Calculated properties

Calculations on PdPtNi6 [P-6m2, no. 187] ((1,1) superlattice) with r2SCAN yield a density of 11.39 g/cm³, a mean distance to the nearest neighbour of 2.527 Å, a lattice constant a of 5.142 Å, a lattice constant c of 4.162 Å, a mean distance from Pt to its 12 nearest neighbours of 2.574 Å and a mean distance from Pd to its 12 nearest neighbours of 2.574 Å. With HSEsol, we obtain for Ba3SrCa4Sn4 [Pm] a calculated band gap of 0.61 eV. With r2SCAN, we obtain for FeReAu2Ga4 [Pmm2] (1 + 1 superlattice) a magnetic moment of 0.33 μB/atom. Calculations on In2BrCl [Pmmn, no. 59] ((2,2) superlattice) with r2SCAN (remark: doubtful) yield a hole mass (harmonic mean over directions) of 0.274 m_e.